| Formula | Method | Si–Ta NN distance [Å] |
|---|---|---|
| N-terminated ε-TaN(10$\bar{1}$1) with one Ta atom 0.9 Å below the surface replaced by Si | rev-vdW-DF2 | 2.60 |